Formula, Case, Functional, Remark, Result
rearranged a-Si3N4 + F + NH system, "one impact of a neutral 25 eV Ne atom, incident along the normal, aimed at a point 0.1 Å from the highest Si atom, on a line that passes 0.69 Å from F 0.6 Å above the top and 0.10 Å from Si 0.8 Å below the top, slab at 0 K", r2SCAN molecular dynamics, "one trajectory, not a mean; a learned potential made the glass", "final kinetic energy Ek of the atoms left behind after a 251 fs simulation 7.03 eV; rise in the system's potential energy when the run ends at 251 fs 11.47 eV; E_diss (damping into the surrounding solid, end of the 251 fs run) 5.92 eV"
"a-SiO2, 2.1 –OSiMe3 + 2.1 –OH per nm²", "one impact of a neutral 25 eV Ar atom, incident along the normal, on a line that passes 1.65 Å from H 1.5 Å above the top and 0.92 Å from O 1.2 Å below the top, slab at 0 K", r2SCAN molecular dynamics, "the total energy wasn't well conserved; one trajectory, not a mean; a learned potential made the glass", "final kinetic energy Ek of the atoms left behind after a 357 fs simulation 8.91 eV; rise in the system's potential energy when the run ends at 357 fs 11.09 eV; E_diss (damping into the surrounding solid, end of the 357 fs run) 6.32 eV"
rearranged amorphous Al2O3 with F, "one impact of a neutral 25 eV H atom, incident along the normal, aimed at a point 0.1 Å from the highest Al atom, on a line that passes 0.84 Å from F 1.3 Å above the top and 0.10 Å from Al at the top, slab at 0 K", r2SCAN molecular dynamics, "one trajectory, not a mean; a learned potential made the glass", "final kinetic energy Ek of the atoms left behind after a 95 fs simulation 1.73 eV; rise in the system's potential energy when the run ends at 95 fs 1.15 eV; E_diss (damping into the surrounding solid, end of the 95 fs run) 0.05 eV"